With r2SCAN meta-GGA, we obtain for SnPd₉Sb₂ (#123) a 5s-projected electron count per Sb site in the occupied bands of 1.6, an occupied Sb 5s band centre relative to EF of -10.14 eV, a 5p-projected electron count per Sb site in the occupied bands of 3.1 and an occupied Sb 5p band centre relative to EF of -5.06 eV.
Calculations on RhMoV₂ (#123) with r2SCAN meta-GGA yield a 3d-projected electron count per V site in the occupied bands of 3.8, an occupied V 3d band centre relative to EF of -2.27 eV, a 4d-projected electron count per Mo site in the occupied bands of 5.4, an occupied Mo 4d band centre relative to EF of -2.56 eV, a 4d-projected electron count per Rh site in the occupied bands of 8.2 and an occupied Rh 4d band centre relative to EF of -3.74 eV.
With r2SCAN meta-GGA, we obtain for PtIrTi₂ (#123) a 3d-projected electron count per Ti site in the occupied bands of 2.8, an occupied Ti 3d band centre relative to EF of -2.35 eV, a 5d-projected electron count per Ir site in the occupied bands of 7.9, an occupied Ir 5d band centre relative to EF of -3.50 eV, a 5d-projected electron count per Pt site in the occupied bands of 8.9 and an occupied Pt 5d band centre relative to EF of -4.08 eV.
Calculations on Ga₂Eu₃As₄ (#15) with r²SCAN+rVV10 yield a 4s-projected electron count per As site in the occupied bands of 1.4, an occupied As 4s band centre relative to EF of -11.37 eV, a 4p-projected electron count per As site in the occupied bands of 3.7 and an occupied As 4p band centre relative to EF of -3.19 eV.
Calculations on V₃LiOF₁₁ (#4) with r²SCAN+U+rVV10 yield a 3d-projected electron count per V site in the occupied bands of 2.7, a V 3d-band center vs. VBM (occupied states) of -4.46 eV, a 2p-projected electron count per O site in the occupied bands of 4.7, an O 2p-band center vs. VBM (occupied states) of -3.93 eV, a 2p-projected electron count per F site in the occupied bands of 5.5 and a F 2p-band center vs. VBM (occupied states) of -4.77 eV.
Calculations on Nb4SnC2Sb (P-6m2) with r2SCAN meta-GGA yield a 2p-projected electron count per C site in the occupied bands of 3.2, an occupied C 2p band centre relative to EF of -4.71 eV, a 5s-projected electron count per Sb site in the occupied bands of 1.5, an occupied Sb 5s band centre relative to EF of -10.35 eV, a 5p-projected electron count per Sb site in the occupied bands of 3.4 and an occupied Sb 5p band centre relative to EF of -4.09 eV.
Calculations on ZrPu₂K₃S₆ (#12) with r²SCAN+rVV10 yield a 3p-projected electron count per K site in the occupied bands of 6.0, an occupied K 3p band centre relative to EF of -15.14 eV, a 6d-projected electron count per Pu site in the occupied bands of 2.0, a 5f-projected electron count per Pu site in the occupied bands of 5.4, an occupied Pu 5f band centre relative to EF of -0.99 eV and a 4d-projected electron count per Zr site in the occupied bands of 2.6.
With r2SCAN meta-GGA, we obtain for Al₃PdY₃ (#12) a 4d-projected electron count per Y site in the occupied bands of 2.0, an occupied Y 4d band centre relative to EF of -1.53 eV, a 4d-projected electron count per Pd site in the occupied bands of 9.3, an occupied Pd 4d band centre relative to EF of -3.54 eV, a 3p-projected electron count per Al site in the occupied bands of 2.4 and an occupied Al 3p band centre relative to EF of -1.88 eV.
Calculations on C₁₅H₁₀BrClO₃S (#2) with r²SCAN+rVV10 yield a 3p-projected electron count per S site in the occupied bands of 1.6, a S 3p-band center vs. VBM (occupied states) of -7.35 eV, a 4p-projected electron count per Br site in the occupied bands of 5.0, a Br 4p-band center vs. VBM (occupied states) of -2.25 eV, a 3p-projected electron count per Cl site in the occupied bands of 5.1 and a Cl 3p-band center vs. VBM (occupied states) of -3.20 eV.
With r²SCAN+rVV10, we obtain for InTl₃Se₂ (#12) a 4p-projected electron count per Se site in the occupied bands of 4.5 and an occupied Se 4p band centre relative to EF of -3.13 eV.
With r2SCAN meta-GGA, we obtain for URh6Si4 (P-6m2) a 6d-projected electron count per U site in the occupied bands of 2.7, an occupied U 6d band centre relative to EF of -3.54 eV, a 5f-projected electron count per U site in the occupied bands of 2.9, an occupied U 5f band centre relative to EF of -0.99 eV, a 4d-projected electron count per Rh site in the occupied bands of 8.3 and an occupied Rh 4d band centre relative to EF of -3.24 eV.
Calculations on Zn₅Au₄Hf (#123) with r2SCAN meta-GGA yield a 5d-projected electron count per Hf site in the occupied bands of 3.6, an occupied Hf 5d band centre relative to EF of -1.89 eV, a 5d-projected electron count per Au site in the occupied bands of 9.8, an occupied Au 5d band centre relative to EF of -5.14 eV, a 3d-projected electron count per Zn site in the occupied bands of 10 and an occupied Zn 3d band centre relative to EF of -7.78 eV.
With r²SCAN+U, we obtain for UTl₂Br₂Cl₄ (#12) a 4p-projected electron count per Br site in the occupied bands of 5.3, a Br 4p-band center vs. VBM (occupied states) of -1.74 eV, a 3p-projected electron count per Cl site in the occupied bands of 5.3 and a Cl 3p-band center vs. VBM (occupied states) of -2.55 eV.
With r2SCAN meta-GGA, we obtain for CuCeSi (#194) a 3p-projected electron count per Si site in the occupied bands of 3.2 and an occupied Si 3p band centre relative to EF of -2.18 eV.
Calculations on Al₂La₃Si₃ (#63) with r2SCAN meta-GGA yield a 5d-projected electron count per La site in the occupied bands of 2.3, an occupied La 5d band centre relative to EF of -1.94 eV, a 4f-projected electron count per La site in the occupied bands of 0.1, an occupied La 4f band centre relative to EF of -1.60 eV, a 3p-projected electron count per Al site in the occupied bands of 2.1 and an occupied Al 3p band centre relative to EF of -3.08 eV.
Calculations on NaBO₂ (#167) with r2SCAN meta-GGA yield a 2p-projected electron count per B site in the occupied bands of 1.1, a B 2p-band center vs. VBM (occupied states) of -5.10 eV, a 2p-projected electron count per O site in the occupied bands of 5.0 and an O 2p-band center vs. VBM (occupied states) of -3.09 eV.
With r2SCAN meta-GGA, we obtain for Ni₃CuS₈ (#148) a 3d-projected electron count per Cu site in the occupied bands of 9.6, an occupied Cu 3d band centre relative to EF of -2.54 eV, a 3d-projected electron count per Ni site in the occupied bands of 8.5, an occupied Ni 3d band centre relative to EF of -3.07 eV, a 3p-projected electron count per S site in the occupied bands of 4.4 and an occupied S 3p band centre relative to EF of -4.79 eV.
With r2SCAN meta-GGA, we obtain for Rh₃MnGe₂ (#194) a 4p-projected electron count per Ge site in the occupied bands of 2.7 and an occupied Ge 4p band centre relative to EF of -4.25 eV.
Calculations on LaNiGe (I41md) with r2SCAN meta-GGA yield a 4s-projected electron count per Ge site in the occupied bands of 1.4, an occupied Ge 4s band centre relative to EF of -8.52 eV, a 4p-projected electron count per Ge site in the occupied bands of 3.1 and an occupied Ge 4p band centre relative to EF of -2.39 eV.
Calculations on ordered Sr₀.₅Ca₀.₅Ni₂Sn (#187) with r2SCAN meta-GGA yield a 3d-projected electron count per Ni site in the occupied bands of 9.0, an occupied Ni 3d band centre relative to EF of -1.63 eV, a 5s-projected electron count per Sn site in the occupied bands of 1.5, an occupied Sn 5s band centre relative to EF of -8.20 eV, a 5p-projected electron count per Sn site in the occupied bands of 3.5 and an occupied Sn 5p band centre relative to EF of -3.12 eV.
With r2SCAN meta-GGA, we obtain for UPS (#129) a 6d-projected electron count per U site in the occupied bands of 2.4, a 5f-projected electron count per U site in the occupied bands of 3.0, an occupied U 5f band centre relative to EF of -0.67 eV, a 3p-projected electron count per P site in the occupied bands of 3.3, an occupied P 3p band centre relative to EF of -3.33 eV and a 3p-projected electron count per S site in the occupied bands of 4.4.
With r2SCAN meta-GGA, we obtain for SnInIrCa (#36) a 5d-projected electron count per Ir site in the occupied bands of 8.3, an occupied Ir 5d band centre relative to EF of -2.39 eV, a 5s-projected electron count per In site in the occupied bands of 1.3, an occupied In 5s band centre relative to EF of -5.76 eV, a 5p-projected electron count per In site in the occupied bands of 2.3 and an occupied In 5p band centre relative to EF of -3.03 eV.
With r2SCAN meta-GGA, we obtain for FeRh3Ga2 (P4/mmm) a 3d-projected electron count per Fe site in the occupied bands of 6.4, an occupied Fe 3d band centre relative to EF of -4.04 eV, a 4d-projected electron count per Rh site in the occupied bands of 8.4, an occupied Rh 4d band centre relative to EF of -3.22 eV, a 4s-projected electron count per Ga site in the occupied bands of 1.0 and an occupied Ga 4s band centre relative to EF of -8.18 eV.
Calculations on Pt₉Y₂Sr (#166) with r2SCAN meta-GGA yield a 4d-projected electron count per Y site in the occupied bands of 2.0, an occupied Y 4d band centre relative to EF of -3.38 eV, a 5d-projected electron count per Pt site in the occupied bands of 9.0 and an occupied Pt 5d band centre relative to EF of -3.43 eV.